Calculated properties

| compound | case | theory | remark | charge on the rhodium centre in the product by Hirshfeld partitioning [e] |
|---|---|---|---|---|
| gas-phase oxidative addition Rh(hfac)(CO)2 + HCl → RhH(hfac)Cl(CO)2, hfac = 1,1,1,5,5,5-hexafluoropentane-2,4-dionate | hfac: hexafluoroacetylacetonate | ωB97X-D3(BJ) | - | 0.41 |
| oxidative addition reaction Rh(Me-amd)(CO)2(g) + HBr(g) → RhH(Me-amd)Br(CO)2(g) | Me-amd: N,N'-dimethylacetamidinate | ωB97X-D3(BJ) | the path may end in a higher isomer of the product | 0.37 |